Simulation summary

According to DFT (LDA), L10 PdAu (remark: doubtful: it includes the strain energy of another functional's geometry) has an enthalpy of mixing ΔH$_{mix}$ with respect to pure Fm$\bar{3}$m palladium and Fm$\bar{3}$m gold of -53.10 meV/atom.